First-principles data

A sheet of BiTe2 in C2/m (3 layers) was studied in HSE06+D3(BJ) (remark: doubtful), where its electron band mass equals 0.39 mₑ.

LaPrLi2In10 in I4/mmm was studied in optPBE-vdW, where its magnetization M equals 0.17 μB/atom.

Within HSE06, FePt2Zn(110) surface in P4/mmm, No. 123 (5.9 Å thick layer) is found to have a theoretical energy gap of 0.00 eV.

Within HISS, ScSeCl in Pmmn, No. 59 (remark: doubtful) is found to have a hole effective mass (harmonic mean over directions) of 0.557 mₑ.

The (100) surface of LaIr2Ga2 in P4/nmm (8.5 Å film) was studied in BLYP (remark: doubtful: it includes the strain energy of another functional's geometry), where its surface energy equals 0.99 J m⁻².

Within PBEsol, V(Nb)⁰ in HfNbAu in P4/nmm, No. 129 (periodic cell with 24 atoms) is found to have a density of states within about 0.4 eV of the Fermi energy of 0.729 states/eV per atom.

Within PET-OMAD-S (machine-learned potential), TiNbRu2 in P4/mmm, No. 123 is found to have a heat of formation of -0.46 eV/atom.

Within HSE06, ordered InP0.5Sb0.5(010) surface in Ima2, No. 46 (11.0 Å thick layer) is found to have a theoretical energy gap of 1.10 eV.